First-principles data

Sc6O5 (C2/m), neutral O monovacancy (VO) (site 3 of 3), 33-atom cell | DFT (LDA) | DOS within ~0.4 eV of EF 0.492 states/eV per atom
Pt2PdZn4 (I4/mmm), Cd substituting for Zn, 1 in 16 | r2SCAN+SOC | DOS within ~0.4 eV of EF 0.272 states/eV per atom
Si3C (P-3m1), neutral Si vacancy (next to 4 Si), 32-atom cell | r2SCAN-L | DOS within ~0.4 eV of EF 0.186 states/eV per atom
HfTi3Ni3Si5 (Pm) | DFT-HSE06 | DOS within ~0.4 eV of EF 0.467 states/eV per atom
W4PtCuAl10 (Fmmm), Sn replacing Al (SnAl) (next to 6 Al, 1 Cu, 1 Pt and 4 W), 1 in 20 | DFT-PBEsol | DOS within ~0.4 eV of EF 0.316 states/eV per atom
Ca4Cu3Al (Pmm2), Pt substituting for Cu (site 1 of 3), 1 in 12 | BEEF-vdW | DOS within ~0.4 eV of EF 0.651 states/eV per atom
TaNbN (Cm) | DFT-PBEsol | DOS within ~0.4 eV of EF 0.396 states/eV per atom
SrLaIr (P3m1), neutral Ir monovacancy (VIr), 27-atom cell | r2SCAN+SOC | DOS within ~0.4 eV of EF 0.605 states/eV per atom
MoPd6Zn (P4/mmm) | DFT-HSE06 | DOS within ~0.4 eV of EF 0.300 states/eV per atom
Mg6ZnAl (P3m1), neutral Mg-on-Zn antisite, 72-atom cell | DFT-r2SCAN | DOS within ~0.4 eV of EF 0.370 states/eV per atom
TaMnCoGa (F-43m) | AM05 | DOS within ~0.4 eV of EF 0.546 states/eV per atom
Sc2Ru3Ni (R-3m), neutral Ni-on-Ru antisite defect (NiRu), 24-atom cell | DFT-PBEsol | DOS within ~0.4 eV of EF 0.860 states/eV per atom
CaYIr2Ga (C2), neutral Ca-on-Y antisite defect (CaY), 35-atom cell | DFT-HSE06 | DOS within ~0.4 eV of EF 0.368 states/eV per atom
Ca2Mg3Ga (R-3m), neutral Ga-on-Mg antisite defect (GaMg), 24-atom cell | DFT (LDA) | DOS within ~0.4 eV of EF 0.582 states/eV per atom
CaCu8As4 (I4/m), neutral As-on-Cu antisite defect (AsCu) (9-fold site), 26-atom cell | DFT-HSE06 | DOS within ~0.4 eV of EF 0.198 states/eV per atom
Mg2Pd8Zn (P4/mmm) | optB86b-vdW | DOS within ~0.4 eV of EF 0.738 states/eV per atom
ordered Cr3Sn0.25Si0.75 (Fm-3) | DFT-r2SCAN | DOS within ~0.4 eV of EF 0.659 states/eV per atom | ΔH_mix relative to Cr3Si (Pm-3n) and Cr3Sn (Pm-3n) 10.18 meV atom⁻¹
CdAg5Al10 (Cm), far pair | vdW-DF-cx | DOS within ~0.4 eV of EF 0.342 states/eV per atom
Ti2Rh3Cu (P-3m1), neutral Ti-on-Cu antisite, 36-atom cell | HISS | DOS within ~0.4 eV of EF 0.383 states/eV per atom
ScIr2Co (C2/m) | DFT (LDA) | DOS within ~0.4 eV of EF 1.302 states/eV per atom | spin polarisation of the electronic states near the Fermi level -18.39 % | maximum local spin moment 0.537 Bohr magnetons
Ge3Bi2Te6 (Cm), I substituting for Te (site 4 of 6), 1 in 18 | rVV10 | DOS within ~0.4 eV of EF 0.400 states/eV per atom
AuGa (Pnma) | DFT-PBEsol | DOS within ~0.4 eV of EF 0.264 states/eV per atom
ScCu2Ag3 (Imm2) | DFT-PBEsol | DOS within ~0.4 eV of EF 0.535 states/eV per atom
Zr2PtSi2 (C2/m) | r2SCAN+SOC | DOS within ~0.4 eV of EF 0.508 states/eV per atom